First-principles data

RPBE + transition-state theory with a kT/h prefactor predicts that a silicon dangling bond back-bonded to three silicon atoms near the interface of Al$_{2}$O$_{3}$ with Si(001) (0.9 Å into the Si from interface 1, the upper (001) face of Si against Al2O3, total charge 0, reaction: Si-H → bare Si + H on a nearby anion) (remark: one path at one site in one model; the same calculation in HSE06 missed its lab check) has a log10 k$_{f}$ (k$_{f}$ in s⁻¹, ZPE-corrected) at 125 °C of 6.7, a log10 k$_{f}$ (k$_{f}$ in s⁻¹, ZPE-corrected) at 400 °C of 9.5, a log10(k$_{reverse}$ [s⁻¹]) at 125 °C, incl. ZPE of 8.4 and a log10(k$_{reverse}$ [s⁻¹]) at 400 °C, incl. ZPE of 10.5.
HSE06+D3(BJ) + transition-state theory with a kT/h prefactor gives a regular O site near the amorphous Al$_{2}$O$_{3}$/SnO(001) interface (6.0 Å into the amorphous Al2O3 from interface 1, total charge +1, reaction: O-H → H on another O, sought towards the channel's middle) (remark: one path at one site in one model; not checked against measurements) a log10 k$_{f}$ (k$_{f}$ in s⁻¹, ZPE-corrected) at 125 °C of 6.6 and a log10 k$_{f}$ (k$_{f}$ in s⁻¹, ZPE-corrected) at 400 °C of 9.4.
r2SCAN + transition-state theory with a kT/h prefactor predicts that an N dangling bond (backed by two Ga and one Al) near the interface of SiO$_{2}$ on the polar faces of Al$_{0.25}$Ga$_{0.75}$N (0.8 Å into the Al0.25Ga0.75N from interface 2, the N face, (000-1), of Al0.25Ga0.75N against SiO2, total charge 0, reaction: N-H → bare N + H on a nearby anion) (remark: one path at one site in one model; not checked against measurements) has a log10 k$_{f}$ (k$_{f}$ in s⁻¹, ZPE-corrected) at 125 °C of -2.7 and a log10 k$_{f}$ (k$_{f}$ in s⁻¹, ZPE-corrected) at 400 °C of 3.9.
HSE06 + transition-state theory with a kT/h prefactor gives a Si dangling bond (backed by three O) near the interface of SiO2 on Si0.75Ge0.25(110) strained to Si (4.3 Å into the amorphous SiO2 from interface 2, total charge 0, reaction: Si-H + HF → Si-F + H2) (remark: one path at one site in one model; not checked against measurements) a log10 k$_{f}$ (k$_{f}$ in s⁻¹, ZPE-corrected) at 125 °C of -7.1 and a log10 k$_{f}$ (k$_{f}$ in s⁻¹, ZPE-corrected) at 400 °C of 1.3.
r2SCAN+rVV10 + transition-state theory with a kT/h prefactor gives V_O near an interface of the Al-doped HfO$_{2}$/SiO$_{2}$/Si(001) stack (0.2 Å into the amorphous HfO2 from interface 3, the second interface of SiO2 with HfO2, total charge 0, reaction: the O vacancy + H2 → 2 H on its cations) (remark: one path at one site in one model; may include a change elsewhere in the stack; not checked against measurements) a log10 k$_{f}$ (k$_{f}$ in s⁻¹, ZPE-corrected) at 125 °C of 9.2, a log10 k$_{f}$ (k$_{f}$ in s⁻¹, ZPE-corrected) at 400 °C of 10.9, a log10(k$_{reverse}$ [s⁻¹]) at 125 °C, incl. ZPE of 9.8 and a log10(k$_{reverse}$ [s⁻¹]) at 400 °C, incl. ZPE of 11.3.
r2SCAN + transition-state theory with a kT/h prefactor gives a regular Hf-O bond near the interface of HfO$_{2}$ on GaAs(110) (1.8 Å into the amorphous HfO2 from interface 1, the upper (110) face of GaAs against HfO2, total charge 0, reaction: Hf-O + H2 → Hf-H + H-O) (remark: one path at one site in one model; the reactants have a lower arrangement; not checked against measurements) a log10 k$_{f}$ (k$_{f}$ in s⁻¹, ZPE-corrected) at 125 °C of 1.1 and a log10 k$_{f}$ (k$_{f}$ in s⁻¹, ZPE-corrected) at 400 °C of 6.1.
HISS + transition-state theory with a kT/h prefactor predicts that a regular Si-O bond near the interface of SiO2 on Si(001) (0.7 Å into the amorphous SiO2 from interface 1, total charge 0, reaction: among the atoms of Si-O + HF, a step that breaks F-H and forms Si-F and O-H) (remark: one path at one site in one model; a more direct path may be much lower; the reactants have a lower arrangement; not checked against measurements) has a log10 k$_{f}$ (k$_{f}$ in s⁻¹, ZPE-corrected) at 125 °C of 1.6 and a log10 k$_{f}$ (k$_{f}$ in s⁻¹, ZPE-corrected) at 400 °C of 6.5.
HISS + transition-state theory with a kT/h prefactor predicts that a host oxygen atom close to the amorphous SiO$_{2}$/β-Ga$_{2}$O$_{3}$($\bar{2}$01) interface (0.4 Å into the amorphous SiO2 from interface 1, total charge +1, reaction: O-H → H on another O, sought towards the channel's middle) (remark: one path at one site in one model; the reactants have a lower arrangement; not checked against measurements) has a log10 k$_{f}$ (k$_{f}$ in s⁻¹, ZPE-corrected) at 125 °C of -1.1 and a log10 k$_{f}$ (k$_{f}$ in s⁻¹, ZPE-corrected) at 400 °C of 4.8.
HSE06 + transition-state theory with a kT/h prefactor predicts that an As dangling bond with two Ga and one Al back bonds near the interface between Al$_{2}$O$_{3}$ and As-terminated GaAs(001) (1.0 Å into the GaAs from interface 2, the lower As-terminated (001) face of GaAs against Al2O3, total charge 0, reaction: As• + NH3 → As-NH2 + H) (remark: one path at one site in one model; the released atom ends up bonded, not free; not checked against measurements) has a log10 k$_{f}$ (k$_{f}$ in s⁻¹, ZPE-corrected) at 125 °C of -3.2, a log10 k$_{f}$ (k$_{f}$ in s⁻¹, ZPE-corrected) at 400 °C of 3.6, a log10(k$_{reverse}$ [s⁻¹]) at 125 °C, incl. ZPE of -5.9 and a log10(k$_{reverse}$ [s⁻¹]) at 400 °C, incl. ZPE of 2.0.
HISS + transition-state theory with a kT/h prefactor gives an O vacancy in the near-interface region of SiO$_{2}$ on polar-face 4H-SiC (5.6 Å into the amorphous SiO2 from interface 2, the C face, (000-1), of 4H-SiC against SiO2, total charge 0, reaction: Si-Si + a free H atom → Si• + H-Si, or a bridge of H) (remark: one path at one site in one model; not checked against measurements) a log10 k$_{f}$ (k$_{f}$ in s⁻¹, ZPE-corrected) at 125 °C of 10.7, a log10 k$_{f}$ (k$_{f}$ in s⁻¹, ZPE-corrected) at 400 °C of 11.9, a log10(k$_{reverse}$ [s⁻¹]) at 125 °C, incl. ZPE of -1.3 and a log10(k$_{reverse}$ [s⁻¹]) at 400 °C, incl. ZPE of 4.7.
r2SCAN + transition-state theory with a kT/h prefactor predicts that a germanium dangling bond back-bonded to three germanium atoms near the interface of HfO$_{2}$ with Ge(001) (0.6 Å into the Ge from interface 1, the upper (001) face of Ge against HfO2, total charge 0, reaction: Ge-H → bare Ge + H in a nearby bond) (remark: one path at one site in one model; a route with other bond changes is lower; not checked against measurements) has a log10 k$_{f}$ (k$_{f}$ in s⁻¹, ZPE-corrected) at 125 °C of -9.4, a log10 k$_{f}$ (k$_{f}$ in s⁻¹, ZPE-corrected) at 400 °C of -0.1, a log10(k$_{reverse}$ [s⁻¹]) at 125 °C, incl. ZPE of 4.8 and a log10(k$_{reverse}$ [s⁻¹]) at 400 °C, incl. ZPE of 8.3.
HISS + transition-state theory with a kT/h prefactor gives a Si dangling bond (backed by two Si and one Ge, a centre of the Pb family) near the interface of SiO2 on Si0.5Ge0.5(001) strained to Si (0.9 Å into the Si0.5Ge0.5 from interface 1, total charge 0, reaction: Si-H → bare Si + H on a nearby anion) (remark: one path at one site in one model; the same calculation in HSE06 missed its lab check) a log10 k$_{f}$ (k$_{f}$ in s⁻¹, ZPE-corrected) at 125 °C of -15.7 and a log10 k$_{f}$ (k$_{f}$ in s⁻¹, ZPE-corrected) at 400 °C of -3.8.